Calculations on WTeSe on Mo0.25W0.75S2 with r²SCAN+rVV10 yield an interlayer binding energy of 17.7 meV/Å^2, an interlayer separation of 3.49 Å and an interface dipole barrier of -0.0107 eV.